When CuMg$_4$Y$_5$ [P4/mmm, tetragonal] is calculated with r2SCAN, the energy of formation is -0.12 eV/atom.